Calculated properties

Calculations on Co2WTa3 [Fmm2] (-0.75% (001) biaxial strain) with r2SCAN+rVV10 yield a density of electronic states g(E) within roughly 0.2 eV on either side of the Fermi level of 0.809 states/eV per atom, an elastic strain energy of 1.903 meV atom⁻¹ and a mean in-plane stress σ_∥ (positive = tensile) of -2.701 GPa.

Calculations on alpha-Sn (-1% (111) biaxial strain) with DFT (LDA) yield a density of electronic states g(E) within roughly 0.2 eV on either side of the Fermi level of 0.083 states/eV per atom.

Calculations on Pt3S2 [R32] with WC yield a density of electronic states g(E) within roughly 0.2 eV on either side of the Fermi level of 0.350 states/eV per atom.

With DFT-PBEsol, we obtain for Ni2RuFeY4 [I4/mmm] a density of electronic states g(E) within roughly 0.2 eV on either side of the Fermi level of 0.474 states/eV per atom.

Calculations on Al3CuAg2 [Cmmm] with HSE12s yield a density of electronic states g(E) within roughly 0.2 eV on either side of the Fermi level of 0.290 states/eV per atom.

Calculations on AuNbTi [P4/nmm] with HISS+SOC yield a density of electronic states g(E) within roughly 0.2 eV on either side of the Fermi level of 0.605 states/eV per atom.

Calculations on Sn2GeSi [Fmm2] (-1% biaxial strain in the (100) plane) with DFT (LDA) yield a density of electronic states g(E) within roughly 0.2 eV on either side of the Fermi level of 0.121 states/eV per atom.

With WC, we obtain for MnRuAuAl [F-43m] a density of electronic states g(E) within roughly 0.2 eV on either side of the Fermi level of 0.550 states/eV per atom, an average electron speed at the Fermi level of 4.126 10⁵ m/s, a spin polarization near the Fermi level of -24.77 % and a maximum local spin moment of 3.486 μB.

With vdW-DF2, we obtain for ThCr2Si2-type Co2ScSi2 a density of electronic states g(E) within roughly 0.2 eV on either side of the Fermi level of 0.592 states/eV per atom.

Calculations on VTi2Si2Ge [Cmmm] with DFT-PBEsol yield a density of electronic states g(E) within roughly 0.2 eV on either side of the Fermi level of 0.609 states/eV per atom, a Voigt–Reuss–Hill shear modulus of 51.71 GPa, a modulus of elasticity (Hill average) of 138.9 GPa, a direction-averaged ω_p of 4.261 eV, a product of resistivity and electron mean free path, averaged over directions of 11.84 10⁻¹⁶ Ω m² and a Hill-averaged Poisson ratio of 0.344.

With DFT-PBEsol, we obtain for InB3P3Sb [P3m1] a density of electronic states g(E) within roughly 0.2 eV on either side of the Fermi level of 0.184 states/eV per atom, a Voigt–Reuss–Hill shear modulus of 61.48 GPa, a modulus of elasticity (Hill average) of 155.2 GPa, a C11 of 176.6 GPa, a C12 of 77.91 GPa and a C13 of 50.11 GPa.

Calculations on NiCrBaAs2 [I-4m2] (under 12 GPa) with LAK (remark: doubtful) yield a density of electronic states g(E) within roughly 0.2 eV on either side of the Fermi level of 0.251 states/eV per atom, a spin polarization near the Fermi level of 92.41 % and a maximum local spin moment of 2.845 μB.

Calculations on Hf3C2 [R-3m] with rev-vdW-DF2 yield a density of electronic states g(E) within roughly 0.2 eV on either side of the Fermi level of 0.491 states/eV per atom.

With HISS, we obtain for AuAgPd2 [P2/m] a density of electronic states g(E) within roughly 0.2 eV on either side of the Fermi level of 0.273 states/eV per atom and an average electron speed at the Fermi level of 8.010 10⁵ m/s.

Calculations on RhLiF6 [R-3] with DFT-PBEsol yield a density of electronic states g(E) within roughly 0.2 eV on either side of the Fermi level of 0.767 states/eV per atom, a spin polarization near the Fermi level of -99.93 % and a maximum local spin moment of 1.014 μB.

With rVV10, we obtain for CaGaSi [Pmmm] a density of electronic states g(E) within roughly 0.2 eV on either side of the Fermi level of 0.355 states/eV per atom.

Calculations on InBNAs [R3m] with DFT-PBEsol yield a density of electronic states g(E) within roughly 0.2 eV on either side of the Fermi level of 0.179 states/eV per atom.

Calculations on Ni3In2Se2 [R-3m] (-0.75% biaxial strain in the (11-20) plane) with optB88-vdW yield a density of electronic states g(E) within roughly 0.2 eV on either side of the Fermi level of 0.550 states/eV per atom.

Calculations on Zn2Ni3La [P6/mmm] with vdW-DF-cx yield a density of electronic states g(E) within roughly 0.2 eV on either side of the Fermi level of 0.497 states/eV per atom.

With SG4, we obtain for AlCuAg [Cc] a density of electronic states g(E) within roughly 0.2 eV on either side of the Fermi level of 0.289 states/eV per atom.

Calculations on Ti5Ge [Cmmm] with DFT-PBEsol yield a density of electronic states g(E) within roughly 0.2 eV on either side of the Fermi level of 1.169 states/eV per atom.

Calculations on HfY3N4 [Cmmm] with DFT-r2SCAN yield a density of electronic states g(E) within roughly 0.2 eV on either side of the Fermi level of 0.136 states/eV per atom.

With MS-PBEl, we obtain for CuCo2Hf3 [P4/mmm] a density of electronic states g(E) within roughly 0.2 eV on either side of the Fermi level of 0.876 states/eV per atom.

With DFT-PBEsol, we obtain for SnAu [Fddd] a density of electronic states g(E) within roughly 0.2 eV on either side of the Fermi level of 0.481 states/eV per atom and an energy difference ΔE with respect to the P63/mmc phase of 40.96 meV atom⁻¹.

Calculations on NbWMo4 [Cmm2] with DFT-HSE06 yield a density of electronic states g(E) within roughly 0.2 eV on either side of the Fermi level of 0.404 states/eV per atom.

Calculations on MoTa3 [Cmmm] with MS-PBEl yield a density of electronic states g(E) within roughly 0.2 eV on either side of the Fermi level of 1.020 states/eV per atom.

Calculations on InB3P2Sb2 [Cmm2] with DFT-PBEsol yield a density of electronic states g(E) within roughly 0.2 eV on either side of the Fermi level of 0.417 states/eV per atom.

With DFT (LDA), we obtain for PtRhTa [P63/mmc] a density of electronic states g(E) within roughly 0.2 eV on either side of the Fermi level of 0.648 states/eV per atom.

Calculations on Ge2Si2C [R3m] (+1.2% (0001) biaxial strain) with DFT-PBEsol yield a density of electronic states g(E) within roughly 0.2 eV on either side of the Fermi level of 0.142 states/eV per atom, an elastic strain energy of 2.380 meV atom⁻¹ and a mean in-plane stress σ_∥ (positive = tensile) of 1.986 GPa.

Calculations on Zr2CN [Pmmn] (on the lattice of Nb2CN) with HISS yield a density of electronic states g(E) within roughly 0.2 eV on either side of the Fermi level of 0.140 states/eV per atom.

With vdW-DF2, we obtain for TiSi2Se6 [P-31m] a density of electronic states g(E) within roughly 0.2 eV on either side of the Fermi level of 0.468 states/eV per atom, a Voigt–Reuss–Hill shear modulus of 28.64 GPa, a modulus of elasticity (Hill average) of 74.20 GPa, a C11 of 99.22 GPa, a C12 of 36.31 GPa and a C13 of 44.94 GPa.

Calculations on AgRu2W [Ama2] with DFT-HSE06 yield a density of electronic states g(E) within roughly 0.2 eV on either side of the Fermi level of 0.603 states/eV per atom.